Computed values

Formula, Symmetry, Method, Result
Nb3BP, Cmcm, r²SCAN, mean interband ε2 from 800 to 2500 nm 38
Sr2NiRuGa6, C2/m, r²SCAN, volume 20.4 Å³ per atom